Calculated properties

Q: What does DFT (r2SCAN) give for Sc₅TiP₆ (space group C2/m)?
A: The stiffness coefficient c11 is 203 GPa, the stiffness coefficient c12 is 54.6 GPa, the stiffness coefficient c13 is 68.1 GPa, the stiffness coefficient c22 is 204 GPa, the stiffness coefficient c23 is 68.3 GPa and the stiffness coefficient c33 is 190 GPa.

Task: estimate the DFT (r2SCAN) result for Sc₂Mg₂C (space group R3̄m).
Answer: stiffness coefficient c11 143 GPa, stiffness coefficient c12 37.5 GPa, stiffness coefficient c13 16.0 GPa, stiffness coefficient c33 117 GPa, stiffness coefficient c44 22.8 GPa and stiffness coefficient c14 -15.4 GPa